Calculated properties

ordered SrBr₀.₂₅Cl₀.₇₅I (P1) was studied in LDA (remark: doubtful: it includes the strain energy of another functional's geometry), where its E_mix (ref. SrBrI and SrClI, both C2/m) equals 32.46 meV per atom.